Task: estimate the DFT-PBEsol result for a (001)-oriented O3SnZn surface [C2/m, #12] (17.7 Å film).
Answer: electron affinity 6.4 eV

Q: What does revPBE give for a (11-20)-oriented AsIn3Sb2 surface [P3m1, #156] (9.0 Å film)?
A: The electron affinity is 3.6 eV.

Q: What does DFT-r2SCAN give for a sheet of GeSb2Te4 [R3m] (1 layer) (remark: doubtful)?
A: The electron affinity is 4.7 eV.

Q: What does PBE+D3(BJ) give for a sheet of SnPtSe4 [C2/c] (1 layer)?
A: The electron affinity is 4.5 eV.

Task: estimate the HSE06@PBE result for a (100)-oriented BrHOPb surface [Pnma, #62] (3.6 Å film).
Answer: electron affinity 3.0 eV

Q: What does DFT-HSE06 give for a (100)-oriented Mg2O4Sn surface [Pbam, #55] (7.8 Å film)?
A: The electron affinity is 4.5 eV.

Task: estimate the DFT-PBE result for a (110)-oriented fcc H3La surface (9.7 Å film).
Answer: electron affinity 2.0 eV

Task: estimate the revPBE result for a two-dimensional (2D) nanosheet of SSeZr [P-3m1, #164] (1 layer).
Answer: electron affinity 5.5 eV

Q: What does DFT-HSE06 give for a (100)-oriented AlAs3BIn surface [Imm2, #44] (7.6 Å film) (remark: doubtful: the step to a band edge, which was taken from another method's bands, may not hold here)?
A: The electron affinity is 4.3 eV.

Q: What does DFT-PBEsol give for a (11-20)-oriented CGeSiSn surface [R3m, #160] (3.7 Å film)?
A: The electron affinity is 4.1 eV.

Task: estimate the DFT-PBEsol result for a (100)-oriented CdHgS2 surface [Pmn21, #31] (8.3 Å film).
Answer: electron affinity 4.5 eV

Q: What does DFT-r2SCAN give for the (100) surface of MgHg2Te3 [I-4m2] (6.9 Å film)?
A: The electron affinity is 4.0 eV.

Q: What does PW91 give for a (100)-oriented BPS4 surface [I-4, #82] (10.6 Å film)?
A: The electron affinity is 3.4 eV.

Task: estimate the PBE+D3(BJ) result for a sheet of InGaS2 [R3m] (4 layers) (remark: doubtful).
Answer: electron affinity 5.4 eV

Q: What does DFT-PBE give for the (001) surface of β-TaNO [P21/c] (5.2 Å film)?
A: The electron affinity is 4.5 eV.

Task: estimate the DFT-PBEsol result for a (100) film of HfO2 (about 10 Å thick, with S for the outermost O).
Answer: electron affinity 5.1 eV